Within transition-state theory on HSE06-D3(BJ)//r2SCAN+rVV10, the reaction O-[C3H9Si]* + MoCp2H2 → O-MoH(C5H5)2* + [C3H9Si]H (MoCp2H2 = bis(cyclopentadienyl)dihydridomolybdenum) at a full inhibitor layer of (dimethylamino)trimethylsilane (bound by SiMe3(NMe2) + H* → SiC3H9* + C2H7N; 2.8 per nm²) on amorphous SiO2 with 4.1 OH per nm² (1.45 nm² cell, gas at 10 Pa) (remark: not checked against measurements; a spectator ligand has slipped on or left its metal; one patch of a glass that a learned potential made; the slab has a lower form; with estimated vibrations) is found to have a log10 of the net rate per site in s⁻¹, ignoring competing reactions (150 °C) of -38.4, a log10 of the net rate per site in s⁻¹, ignoring competing reactions (250 °C) of -31.2 and a log10 of the net rate per site in s⁻¹, ignoring competing reactions (350 °C) of -26.2.
The reaction Ge-H* + SiH3Cl → Ge-Cl* + SiH4 on Ge(100) (2×1) reconstructed surface with every dimer atom capped by one H (in-plane cell area 1.28 nm², pressure of the gas 10 Pa) was studied in transition-state theory on optB88-vdW//r2SCAN+rVV10 (remark: r2SCAN+rVV10 missed its lab check on sticking probabilities; a lower path may exist), where its log10 of the net rate per site in s⁻¹, ignoring competing reactions (150 °C) equals -11.6, its log10 of the net rate per site in s⁻¹, ignoring competing reactions (250 °C) equals -9.1, its log10 of the net rate per site in s⁻¹, ignoring competing reactions (350 °C) equals -7.3 and its log10 of the net rate per site in s⁻¹, ignoring competing reactions (450 °C) equals -6.0.
The reaction Ru(dmbd)(CO)3 → Ru(CO)3* + dmbd* (Ru(dmbd)(CO)3 = tricarbonyl(2,3-dimethylbutadiene)ruthenium) at a full inhibitor layer of acetylacetone (enol) (bound by Hacac → C5H7O2* + ½ H2; 3.4 per nm²), less one molecule per cell, on bare TiN(100) slab (in-plane cell area 1.78 nm², pressure of the gas 10 Pa) was studied in transition-state theory on optB88-vdW//r2SCAN+rVV10 (remark: not checked against measurements; from a constrained structure, not a true saddle; its electronic state is in doubt; the final products' energy is unknown; with estimated vibrations), where its log10 of the net rate per site in s⁻¹, ignoring competing reactions (150 °C) equals -29.5, its log10 of the net rate per site in s⁻¹, ignoring competing reactions (250 °C) equals -24.5 and its log10 of the net rate per site in s⁻¹, ignoring competing reactions (350 °C) equals -21.1.
The reaction BuSH → SBu* + H* (by S-H scission, opening one of the surface's Si-N bonds; BuSH = butanethiol) on non-crystalline Si3N4 with areal densities of 4.3 F and 4.3 NH per square nanometre (in-plane cell area 1.16 nm², pressure of the gas 10 Pa) was studied in transition-state theory on ωB97M-V//r2SCAN+rVV10 (remark: r2SCAN+rVV10 missed its lab check on sticking probabilities; its edge-sharing tetrahedra may be unusually reactive; one patch of a glass that a learned potential made; the product can fall back, so it assumes a further step that takes 1 s; the slab has a lower form), where its log10 of the net rate per site in s⁻¹, ignoring competing reactions (150 °C) equals -7.9, its log10 of the net rate per site in s⁻¹, ignoring competing reactions (250 °C) equals -9.0, its log10 of the net rate per site in s⁻¹, ignoring competing reactions (350 °C) equals -9.7 and its log10 of the net rate per site in s⁻¹, ignoring competing reactions (450 °C) equals -10.1.
The reaction O-H* + Hf(NMe2)4 → O-Hf(NMe2)3* + HNMe2 (Hf(NMe2)4 = tetrakis(dimethylamido)hafnium) at a full inhibitor layer of acetylacetone (enol) (bound by Hacac + OH* → C5H7O2* + H2O; 3.6 per nm²), less one molecule per cell, on amorphous Al2O3 with 7.2 OH/nm² (in-plane cell area 1.11 nm², pressure of the gas 10 Pa) was studied in transition-state theory on rev-vdW-DF2//r2SCAN+rVV10 (remark: not checked against measurements; an unconfirmed saddle; one patch of a glass that a learned potential made; the separated products may be too high; the slab has a lower form; with estimated vibrations), where its log10 of the net rate per site in s⁻¹, ignoring competing reactions (150 °C) equals -19.1, its log10 of the net rate per site in s⁻¹, ignoring competing reactions (250 °C) equals -16.9 and its log10 of the net rate per site in s⁻¹, ignoring competing reactions (350 °C) equals -15.4.
Within transition-state theory on optB88-vdW//r2SCAN+rVV10, the reaction O-H* + Hf(NO3)4 → O-Hf(NO3)3* + HNO3 on amorphous Ta2O5 with 4.7 OH/nm² (in-plane cell area 1.27 nm², pressure of the gas 10 Pa) (remark: r2SCAN+rVV10 missed its lab check on sticking probabilities; one patch of a glass that a learned potential made; the saddle may be that of another motion; the slab has a lower form) is found to have a log10 of the net rate per site in s⁻¹, ignoring competing reactions (150 °C) of -0.9, a log10 of the net rate per site in s⁻¹, ignoring competing reactions (250 °C) of 1.9, a log10 of the net rate per site in s⁻¹, ignoring competing reactions (350 °C) of 3.6 and a log10 of the net rate per site in s⁻¹, ignoring competing reactions (450 °C) of 3.9.
Within transition-state theory on rev-vdW-DF2//r2SCAN+rVV10, the reaction HfCp(NMe2)3 → Hf(C5H5)(NMe2)2* + NMe2* (HfCp(NMe2)3 = (cyclopentadienyl)tris(dimethylamido)hafnium) at a full inhibitor layer of 3-hexyne (bound by hexyne → C6H9* + ½ H2; 3.4 per nm²) on bare W(110) surface (in-plane cell area 1.48 nm², pressure of the gas 10 Pa) (remark: not checked against measurements; from a constrained structure, not a true saddle; the final products' energy is unknown; the inhibitors move aside, over an unknown barrier; with estimated vibrations) is found to have a log10 of the net rate per site in s⁻¹, ignoring competing reactions (150 °C) of -56.6, a log10 of the net rate per site in s⁻¹, ignoring competing reactions (250 °C) of -47.1 and a log10 of the net rate per site in s⁻¹, ignoring competing reactions (350 °C) of -40.7.
The reaction [C4H7O]* + MoOCl4 → Cl* + [C4H7O]MoOCl3* at a full inhibitor layer of butanal (bound by butanal → C4H7O* + ½ H2; 5.9 per nm²) on bare Mo(110) (1.54 nm² cell, gas at 10 Pa) was studied in transition-state theory on optB88-vdW//r2SCAN+rVV10 (remark: not checked against measurements; each molecule is taken to wait as the bound ion; no saddle was found; the adsorbed precursor is ionized, so this holds only at about one per cell; the product can fall back, so it assumes a further step that takes 1 s; the products lie above the transition state; with estimated vibrations), where its log10 of the net rate per site in s⁻¹, ignoring competing reactions (250 °C) equals -21.8, its log10 of the net rate per site in s⁻¹, ignoring competing reactions (400 °C) equals -17.2 and its log10 of the net rate per site in s⁻¹, ignoring competing reactions (550 °C) equals -15.9.
The reaction O-H* + Hf(NMe2)4 → O-Hf(NMe2)3* + HNMe2 (Hf(NMe2)4 = tetrakis(dimethylamido)hafnium) at a full inhibitor layer of bis(dimethylamino)dimethylsilane (bound by SiMe2(NMe2)2 + H* → SiC4H12N* + C2H7N; 1.7 per nm²) on amorphous HfO2 with 6.7 OH/nm² (in-plane cell area 1.19 nm², pressure of the gas 10 Pa) was studied in transition-state theory on r2SCAN+rVV10 (remark: not checked against measurements; from a constrained structure, not a true saddle; includes a rearrangement of the surface; one patch of a glass that a learned potential made; the top may be a constrained point on the way into the layer; with estimated vibrations), where its log10 of the net rate per site in s⁻¹, ignoring competing reactions (150 °C) equals -11.2, its log10 of the net rate per site in s⁻¹, ignoring competing reactions (250 °C) equals -10.5 and its log10 of the net rate per site in s⁻¹, ignoring competing reactions (350 °C) equals -10.1.
Within transition-state theory on rev-vdW-DF2//r2SCAN+rVV10, the reaction Hf(NMe2)4 → C8H23HfN4* + H* (by C-H scission; Hf(NMe2)4 = tetrakis(dimethylamido)hafnium) at a full inhibitor layer of acetylacetone (enol) (bound by Hacac → C5H7O2* + ½ H2; 2.5 per nm²), less one molecule per cell, on bare Ru(0001) surface (in-plane cell area 1.57 nm², pressure of the gas 10 Pa) (remark: not checked against measurements; assumes that the H is carried off; with estimated vibrations) is found to have a log10 of the net rate per site in s⁻¹, ignoring competing reactions (150 °C) of -2.6, a log10 of the net rate per site in s⁻¹, ignoring competing reactions (250 °C) of -3.4 and a log10 of the net rate per site in s⁻¹, ignoring competing reactions (350 °C) of -3.9.
Within transition-state theory on r2SCAN+rVV10, the reaction NH2* + aniline → NHPh* + NH3 on a-Si2N2O with mixed termination (1.7 NH2 + 3.4 OH + 3.4 NH per nm²) (in-plane cell area 1.18 nm², pressure of the gas 10 Pa) (remark: this method missed its lab check on sticking probabilities; a lower path may exist; its edge-sharing tetrahedra may be unusually reactive; one patch of a glass that a learned potential made; the slab has a lower form) is found to have a log10 of the net rate per site in s⁻¹, ignoring competing reactions (150 °C) of -10.7, a log10 of the net rate per site in s⁻¹, ignoring competing reactions (250 °C) of -9.0, a log10 of the net rate per site in s⁻¹, ignoring competing reactions (350 °C) of -7.8 and a log10 of the net rate per site in s⁻¹, ignoring competing reactions (450 °C) of -6.9.
Within transition-state theory on r2SCAN+rVV10, the reaction Hf(NMe2)4 → C8H23HfN4* + H* (by C-H scission; Hf(NMe2)4 = tetrakis(dimethylamido)hafnium) at a full inhibitor layer of butyl(dimethylamino)dimethylsilane (bound by SiMe2(nBu)(NMe2) → SiC8H20N* + ½ H2; 1.3 per nm²), less one molecule per cell, on bare Cu(111) surface (in-plane cell area 1.48 nm², pressure of the gas 10 Pa) (remark: not checked against measurements; assumes that the H is carried off; no path to this product was searched; with estimated vibrations) is found to have a log10 of the net rate per site in s⁻¹, ignoring competing reactions (150 °C) of -0.3, a log10 of the net rate per site in s⁻¹, ignoring competing reactions (250 °C) of -1.3 and a log10 of the net rate per site in s⁻¹, ignoring competing reactions (350 °C) of -1.9.
The reaction O-H* + Hf(NMe2)4 → O-Hf(NMe2)3* + HNMe2 (Hf(NMe2)4 = tetrakis(dimethylamido)hafnium) at a full inhibitor layer of 3-hexyne (bound by hexyne + H* → C6H11*; 2.8 per nm²), less one molecule per cell, on native copper oxide modeled as Cu2O(100) with 5.6 bridging OH nm⁻² (in-plane cell area 1.43 nm², pressure of the gas 10 Pa) was studied in transition-state theory on rev-vdW-DF2//r2SCAN+rVV10 (remark: not checked against measurements; with estimated vibrations), where its log10 of the net rate per site in s⁻¹, ignoring competing reactions (150 °C) equals -7.3, its log10 of the net rate per site in s⁻¹, ignoring competing reactions (250 °C) equals -7.2 and its log10 of the net rate per site in s⁻¹, ignoring competing reactions (350 °C) equals -7.1.
The reaction Ge-H* + aniline → Ge-NHPh* + H2 on hydrogen-passivated Si0.5Ge0.5(100)-(2×1) surface with a single H on every dimer atom (in-plane cell area 1.22 nm², pressure of the gas 10 Pa) was studied in transition-state theory on r2SCAN+rVV10 (remark: this method missed its lab check on sticking probabilities; from a constrained structure, not a true saddle; one random arrangement of the alloy; with estimated vibrations), where its log10 of the net rate per site in s⁻¹, ignoring competing reactions (150 °C) equals -20.1, its log10 of the net rate per site in s⁻¹, ignoring competing reactions (250 °C) equals -16.4, its log10 of the net rate per site in s⁻¹, ignoring competing reactions (350 °C) equals -13.9 and its log10 of the net rate per site in s⁻¹, ignoring competing reactions (450 °C) equals -12.1.
The reaction HfCl4 → HfCl4* (between the inhibitors) at a full inhibitor layer of bis(dimethylamino)dimethylsilane (bound by SiMe2(NMe2)2 → SiC4H12N* + C2H6N*; 1.3 per nm²) on clean TiSi2(001) with the C54 structure (in-plane cell area 1.57 nm², pressure of the gas 10 Pa) was studied in transition-state theory on optB88-vdW//r2SCAN+rVV10 (remark: not checked against measurements; from a constrained structure, not a true saddle; the slab has a lower form; the top may be a constrained point on the way into the layer; with estimated vibrations), where its log10 of the net rate per site in s⁻¹, ignoring competing reactions (150 °C) equals 2.1, its log10 of the net rate per site in s⁻¹, ignoring competing reactions (250 °C) equals 1.6 and its log10 of the net rate per site in s⁻¹, ignoring competing reactions (350 °C) equals 1.3.